DFT results

intermetallic CaGa5 in I4/mmm, #139 by r²SCAN → absorption of a small sphere in water (400 to 700 nm) 9.7 μm²/μm³, absorption of a small sphere in water (700 to 1350 nm) 3.9 μm²/μm³
V5CuK4O15Cl in P4, #75 by r2SCAN+U → quadrupole coupling size (Cu) 114 MHz, highest NQR line (Cu) 57.0 MHz, field gradient Vzz (Cl) 4.64 ×10²¹ V/m², field gradient's asymmetry (Cl) 0.00, quadrupole coupling size (Cl) 9.16 MHz, highest NQR line (Cl) 4.58 MHz
indium antimonide InSb3 in Cmcm, #63 by r2SCAN+rVV10 → unscreened plasma energy of free electrons 5.29 eV, least unscreened plasma energy over polarisations 3.89 eV, lowest plasmon 14.38 eV, plasmonic quality −ε1/ε2 at 633 nm 0.49, sunlight absorbed by an opaque piece 29 %, daylight through a 10 nm film 12 %
nickel gallium boride Ni8Ga2B in Immm, #71 by r²SCAN → nearest neighbours (Ni–B) 1.95 Å, nearest neighbours (Ni–Ga) 2.45 Å, nearest neighbours (Ni–Ni) 2.45 Å
YScAg in I4mm by r²SCAN → site moments (Y) 0.35 μB, site moments (Sc) 0.42 μB
CaZn5 in Cmcm by r²SCAN → plasma frequency 4.69 eV, rms Fermi velocity 6.56 ×10⁵ m/s, resistivity times mean free path 15.9 ×10⁻¹⁶ Ω m², lowest plasma frequency 4.29 eV, highest plasma frequency 4.91 eV, resistivity times mean free path along best axis 14.9 ×10⁻¹⁶ Ω m²
BaHfSi3O9 in P-6c2 by GW (G0W0 from r2SCAN) → calculated least direct gap 7.87 eV, quasiparticle weight at valence top 0.80, quasiparticle weight at conduction bottom 0.87, calculated band gap with spin-orbit coupling 7.65 eV, calculated least direct gap with spin-orbit coupling 7.86 eV
La3Co2Ni7 in R-3m by r²SCAN → plasma frequency 1.77 eV, rms Fermi velocity 1.41 ×10⁵ m/s, resistivity times mean free path 24.7 ×10⁻¹⁶ Ω m², lowest plasma frequency 1.17 eV, highest plasma frequency 2.00 eV, resistivity times mean free path along best axis 19.5 ×10⁻¹⁶ Ω m²
LiTi2Cl6 in C2/m by r2SCAN+U+rVV10 shifted to the HSE06 gap → refractive index at long wavelengths 2.21, electronic permittivity 4.88, birefringence at long wavelengths 0.895, birefringence at 589 nm 1.076, onset of direct absorption at 1 per μm 1.21 eV, calculated onset above band gap 0.00 eV
CaAg5 in F-43m by r²SCAN → field gradient Vzz (Ca) 0.00 ×10²¹ V/m²
yttrium selenide Y4Se7 in P-42m, #111 by r²SCAN → colour CIELAB (L*) 49, colour CIELAB (a*) -4, colour CIELAB (b*) -11, colour CIELAB (C*) 12
W4Ca3SrBa8O24 in P-1, #2 by HSE06 → calculated band gap 4.35 eV
Ba2CaBiO5 in Cmc21 by r²SCAN → field gradient Vzz (Ca) 3.20 ×10²¹ V/m², field gradient's asymmetry (Ca) 0.54, quadrupole coupling size (Ca) 3.15 MHz, highest NQR line (Ca) 0.655 MHz, field gradient Vzz (Bi) -19.8 ×10²¹ V/m², field gradient's asymmetry (Bi) 0.63
intermetallic Y11Co4Zn9 in Cmmm, #65 by r²SCAN → states at the Fermi level per eV per atom of its element (Y 4d) 0.75, states at the Fermi level per eV per atom of its element (Co 3d) 0.22, states at the Fermi level per eV per atom of its element (Zn 3d) 0.012
Pb3SeS2 in C2/c by r2SCAN+rVV10 → energy of formation -0.67 eV/atom
Ir4PdGa5 in P4/mmm by r²SCAN → wavelength (dip in reflectance) 410 nm, reflectance (dip in reflectance) 39 %